DFT results

## surface reaction CH3CH(CH3)NCCH3_ads → CH3CH(CH3)NCCH2_ads + H_ads on NiSi(111), Ni/Si termination
rev-vdW-DF2 results
length of the breaking C-H bond in the transition state: 1.54 Å
TS imaginary mode frequency with a frozen slab (absolute value): 1057 cm⁻¹
Q_ads^TS (Bader, net): -1.36 e
ΔZPE‡ (forward): -0.18 eV

## Ni(111) slab with an Al(CH3) adsorbate layer, 0.85 nm² cell
r2SCAN+rVV10//rev-vdW-DF2 results
remark: not checked against measurements; at best metastable in rev-vdW-DF2; lies above a mixture of thinner and denser layers in rev-vdW-DF2
E_f per adsorbate at 11.8 nm⁻² (average, referenced to Al(s), CH4(g) and H2(g)): -0.07 eV

## gas-phase ion-pair formation e⁻ + SbH2Me → SbHMe⁺ + H⁻ + e⁻
PBE0-D3(BJ)//ωB97X-D3(BJ) results
remark: not checked against measurements
thermodynamic threshold (T = 0 K): 10.19 eV

## amorphous Si3N4 with NH2 and NH surface densities of 4.3 and 4.3 nm⁻², respectively, N atom (bonded to 2 C and Ti, and to Si of the surface) of intact adsorbed Ti(NMe2)4, coverage 0.86 per nm²
PBEsol ΔSCF on r2SCAN+rVV10 geometries results
remark: not checked against measurements; one small patch, and a learned potential made the glass; the surface is metastable, as it has a lower form; partly dissociated, with a bond stretched by over 18%; a bond of the surface opens
N 1s BE shift (ref. N bonded to 2 C and Ti in TDMAT gas): 0.50 eV